{"formula": "PtTiN2", "sg": "R-3m", "xc": "GGA-PBEsol", "DOS within ~0.2 eV of EF [states/eV per atom]": 0.647, "average vF [10⁵ m/s]": 3.719}
{"formula": "PtWSi", "sg": "P-62m", "case": "at a pressure of 3 GPa", "xc": "GGA-PBE", "DOS within ~0.2 eV of EF [states/eV per atom]": 0.507}
{"formula": "PtCu", "sg": "I4_1/amd", "xc": "GGA-PBEsol", "DOS within ~0.2 eV of EF [states/eV per atom]": 0.830, "average vF [10⁵ m/s]": 2.785}
{"formula": "HfZrNbN3", "sg": "I4mm", "xc": "PW91", "DOS within ~0.2 eV of EF [states/eV per atom]": 0.383}